{"formula": "film of Si(100) on Ge(100), coincidence cell 2", "xc": "r²SCAN+rVV10 with dielectric-dependent hybrid r²SCAN band edges", "remark": "this method missed its lab check", "conduction-band offset (film minus the substrate) [eV]": -0.32, "observed": "the interface of Si with Ge: conduction band offset 0.222 eV (in size, 298 K, n-Ge on p-Si heterojunction, capacitance-voltage)"}
{"formula": "film of ZnSe(110) on GaP(110)", "xc": "hybrid DFT (HSE06)", "remark": "this method missed its lab check", "conduction-band offset (film minus the substrate) [eV]": -0.34}
{"formula": "film of InP(100) on cubic CdS(100), coincidence cell 2", "xc": "r²SCAN+rVV10 with dielectric-dependent hybrid r²SCAN band edges", "remark": "this method missed its lab check", "conduction-band offset (film minus the substrate) [eV]": -0.22, "observed": "the interface of InP with CdS: conduction band offset 0.3 eV (CdS's edge is the higher, (110) face, crystalline CdS on InP(110), photoemission)"}
{"formula": "film of CuAlSe2(110) on BeTe(110)", "xc": "hybrid DFT (HSE06)", "remark": "this method missed its lab check", "conduction-band offset (film minus the substrate) [eV]": -0.63}
{"formula": "film of ZnTe(110) on InP(110)", "xc": "hybrid DFT (HSE06)", "remark": "this method missed its lab check", "conduction-band offset (film minus the substrate) [eV]": 0.98}
{"formula": "F-43m ZnTe(100) on F-43m CdS(100), fit 2", "xc": "r²SCAN+rVV10", "remark": "this method missed its lab check", "conduction-band offset (film minus the substrate) [eV]": 1.37}
{"formula": "film of InAs(110) on GaSb(110)", "xc": "r²SCAN+rVV10", "remark": "this method missed its lab check", "conduction-band offset (film minus the substrate) [eV]": -0.86, "observed": "the interface of GaSb with InAs: conduction band offset 0.92 eV (in size)"}
{"formula": "film of CuInSe2(110) on Ge(110)", "xc": "r²SCAN+rVV10 with dielectric-dependent hybrid r²SCAN band edges", "remark": "this method missed its lab check", "conduction-band offset (film minus the substrate) [eV]": -0.61, "observed": "the interface of Ge with CuInSe2: conduction band offset 0.25 eV (Ge's edge is the higher, amorphous Ge on fractured CuInSe2, staggered gaps, photoemission)"}
{"formula": "film of AlAs(100) on BeTe(100), coincidence cell 2", "xc": "r²SCAN+rVV10", "remark": "this method missed its lab check", "conduction-band offset (film minus the substrate) [eV]": -1.04}
{"formula": "film of cubic GaN(100) on SiC(100) (F-43m), coincidence cell 2", "xc": "hybrid DFT (HSE06)", "remark": "this method missed its lab check", "conduction-band offset (film minus the substrate) [eV]": 0.43, "observed": "the interface of SiC with GaN: conduction band offset 0.62 eV (in size, on 6H-SiC, type-II)"}
{"formula": "film of tetragonal BaTiO3(100) on Si(100)", "xc": "r²SCAN+rVV10", "remark": "this method missed its lab check", "conduction-band offset (film minus the substrate) [eV]": 0.03}
{"formula": "I-42d CuGaSe2(110) on Fd-3m Ge(110)", "xc": "hybrid DFT (HSE06)", "remark": "this method missed its lab check", "conduction-band offset (film minus the substrate) [eV]": -0.18}
{"formula": "film of GaSb(100) on ZnTe(100), coincidence cell 2", "xc": "hybrid DFT (HSE06)", "remark": "this method missed its lab check", "conduction-band offset (film minus the substrate) [eV]": -0.88, "observed": "the interface of GaSb with ZnTe: conduction band offset 1.25 eV (ZnTe's edge is the higher, (110) face, crystalline ZnTe on GaSb(110), photoemission)"}
{"formula": "film of CuAlTe2(110) on cubic CdS(110)", "xc": "r²SCAN+rVV10 with dielectric-dependent hybrid r²SCAN band edges", "remark": "this method missed its lab check", "conduction-band offset (film minus the substrate) [eV]": 1.43}
{"formula": "film of ZnSe(100) on GaAs(100), coincidence cell 2", "xc": "r²SCAN+rVV10 with HSE06 band edges", "remark": "this method missed its lab check", "conduction-band offset (film minus the substrate) [eV]": 0.42, "observed": "the interface of GaAs with ZnSe: conduction band offset 0.05 eV (in size, crystalline ZnSe on GaAs(100), photoemission)"}
{"formula": "film of cubic CdSe(100) on cubic CdS(100), coincidence cell 2", "xc": "r²SCAN+rVV10", "remark": "this method missed its lab check", "conduction-band offset (film minus the substrate) [eV]": -0.10}